DFT results

compound & space group & case & method & remark & result & expt. \\
\hline
P$_{4}$N$_{2}$H$_{4}$S$_{5}$ & P1 & - & r2SCAN+D4 & - & net magnetization 0.0 μB per atom & - \\
RbAuI$_{3}$ & C2/m & - & hybrid DFT (HSE06) & - & calculated minimum direct band gap 1.28 eV & - \\
V$_{2}$CrSi$_{3}$B$_{3}$ & Cmcm & - & DFT-PBE & - & calculated VBM–CBM gap 0.0 eV & - \\
Y$_{2}$Mn$_{3}$N$_{4}$ & P$\bar{1}$ & - & DFT (r2SCAN) & - & mass density 5.66 g cm⁻³; E$_{compound}$ − E$_{competing}$ phases 73 meV/atom; atomization energy per atom 5.24 eV per atom & - \\
WFeSi & Cmcm & - & DFT (r2SCAN) & - & mass density 12.06 g cm⁻³; E$_{compound}$ − E$_{competing}$ phases -54 meV/atom; atomization energy per atom 6.03 eV per atom; total density of states (TDOS) at E$_{F}$ 0.44 per eV per atom & - \\
Nb$_{9}$Rh & Cmcm & - & DFT-PBE & - & net magnetization 0.0 μB per atom & - \\
Hg$_{6}$B$_{8}$O$_{15}$ & P2/c & - & r2SCAN+rVV10 & - & G 19 GPa; Young's modulus E 49 GPa & - \\
Ti$_{3}$Ni$_{4}$Sb$_{4}$ & I$\bar{4}$2m & - & DFT-PBE & - & E$_{form}$ -0.6 eV per atom & - \\
TaRe & Fd$\bar{3}$m & - & DFT-PBE & - & net magnetization 0.0 μB per atom & - \\
Ag$_{2}$CoBr$_{4}$ & I$\bar{4}$2m & - & r2SCAN+U+rVV10 & - & net magnetization 0.0 μB per atom & - \\
TlInS$_{2}$ & R$\bar{3}$m & - & DFT (r2SCAN) & - & mass density 6.56 g cm⁻³; E$_{compound}$ − E$_{competing}$ phases -18 meV/atom; atomization energy per atom 3.30 eV per atom & - \\
MnFeGe & P4/nmm & - & DFT (r2SCAN) & - & E$_{form}$ -0.1 eV per atom & - \\
Pa$_{2}$Rh$_{6}$B & P$\bar{3}$m1 & - & DFT (r2SCAN) & - & net magnetization 0.0 μB per atom & - \\
LaCo$_{2}$Zn$_{3}$ & P6/mmm & - & DFT-PBE & - & net magnetization 0.0 μB per atom & - \\
MgFe2CrO6 & Ima2 & - & DFT (r2SCAN) & - & mass density 4.43 g cm⁻³; E$_{compound}$ − E$_{competing}$ phases 83 meV/atom; atomization energy per atom 5.20 eV per atom & - \\
La$_{2}$AlO$_{3}$N & I4mm & - & hybrid DFT (HSE06) & - & E$_{form}$ -2.9 eV per atom & - \\
LiBaMg$_{3}$ & C2 & - & DFT (r2SCAN) & - & net magnetization 0.0 μB per atom & - \\
Na$_{2}$Ca$_{3}$V$_{2}$F$_{12}$ & C2/m & - & r2SCAN+U & - & E$_{form}$ -3.6 eV per atom & - \\
trigonal Se & P3121 & - & DFT-PBE & - & mass density 4.40 g cm⁻³; E$_{compound}$ − E$_{competing}$ phases 7 meV/atom; atomization energy per atom 2.62 eV per atom & density 4.81 g/cm³ (hexagonal chains, 298 K), cohesive energy 227.1 kJ/mol (enthalpy of atomisation) \\
NaBaPt$_{4}$Ga$_{2}$ & P$\bar{6}$m2 & - & DFT (r2SCAN) & - & mass density 10.09 g cm⁻³; atomization energy per atom 4.55 eV per atom; total density of states (TDOS) at E$_{F}$ 0.39 per eV per atom & - \\
Na$_{2}$BeF$_{4}$ & R3 & - & r2SCAN+rVV10 & - & net magnetization 0.0 μB per atom & - \\
K2As & Immm & - & hybrid DFT (HSE06) & - & E$_{form}$ -0.3 eV per atom & - \\
Cs$_{2}$ZnSiS$_{4}$ & C2 & - & PBEsol, quasi-harmonic to first order & - & mean linear thermal expansivity at 300 K calculated with the PBEsol functional 39.4 ppm/K; average Grüneisen parameter at 300 K (PBEsol) 1.36 & - \\
ZrMnH3 & Cmcm & - & DFT-PBE & - & E$_{form}$ -0.3 eV per atom & - \\
Ba$_{2}$BeH$_{6}$ & P3m1 & - & DFT (r2SCAN) & - & calculated VBM–CBM gap 2.7 eV & - \\
Ba$_{3}$Fe$_{2}$F$_{10}$ & I4/mmm & - & DFT (r2SCAN) & - & max. atomic moment 3.52 Bohr magnetons; magnetization 0.00 T; energy advantage of parallel spin alignment over the best alternative arrangement 0.0 meV per magnetic atom & - \\
AlSeCl$_{7}$ & P3 & - & r2SCAN+rVV10 & - & mass density 2.21 g cm⁻³; E$_{compound}$ − E$_{competing}$ phases 51 meV/atom; atomization energy per atom 2.80 eV per atom & - \\
TlCdCl3 & Pm-3m & - & r2SCAN+rVV10 & - & calculated VBM–CBM gap 2.6 eV & - \\
NaFePO4 & Cmcm & - & DFT-PBE & - & net magnetization 0.0 μB per atom & - \\
CaSO4 & P-43m & - & DFT (r2SCAN) & - & mass density 2.86 g cm⁻³; E$_{compound}$ − E$_{competing}$ phases 153 meV/atom; atomization energy per atom 4.97 eV per atom & CaSO4 (Cmcm): cohesive energy 2887.8 kJ/mol (298.15 K, enthalpy of atomisation at 298 K); CaSO4 (anhydrite, Cmcm): density 2.98 g/cm³ \\
CsSb2 & C2/m & - & HSEsol & - & V/N 39 Å³/atom & - \\
Th$_{3}$Pt$_{3}$Sb$_{4}$ & I$\bar{4}$3d & gap: HSE06, wavelength: 589, thickness: 500 & r2SCAN+rVV10 with independent particles and HSE06's gap, where absorption reaches 1 per μm & by direct transitions alone, 0.24 eV above the indirect gap & photon energy at which the absorption coefficient reaches 1 μm⁻¹ 1.58 eV & - \\